DFT results

Crystal & Case & Functional & Remark & Result \\
\hline
amorphous SiO2 surface at a coverage of 4.1 Si-CH3 groups per nm² & Cl atom (bonded to Si of the surface) of reacted atomic Cl (bonded to the surface, from which CH3 came loose), coverage 0.69 per nm² & PBEsol ΔSCF on r2SCAN+rVV10 geometries & its lab check passed, but had no case like this; one small patch, and a learned potential made the glass; other products may be lower & Cl 2p3/2 binding energy (referenced to the vacuum level of the adsorbate-free surface, calibrated to one measured line) 204.93 eV \\
Si(100)-(2×1), with one H on each dimer atom & Cl atom (in Cl3Ge; bonded to Ge; one of 3 alike) of reacted GeCl4 (split into Cl3Ge (on Si) and Cl (on Si)), coverage 0.85 per nm² & r2SCAN ΔSCF on r2SCAN+rVV10 geometries & its lab check passed, but had no case like this; other products may be lower & Cl 2p3/2 binding energy (referenced to the vacuum level of the adsorbate-free surface, calibrated to one measured line) 203.65 eV \\
clean Ru(0001) surface & Cl atom (in CH3Cl2Si; bonded to Si, and to Ru of the surface; one of 2 alike) of reacted SiMeCl3 (split into CH3Cl2Si (on Ru) and Cl (on Ru)), coverage 0.99 per nm² & r2SCAN ΔSCF on r2SCAN+rVV10 geometries & its lab check passed, but had no case like this; other products may be lower & Cl 2p3/2 BE (vs. EF, one-point calibration to experiment) 199.13 eV \\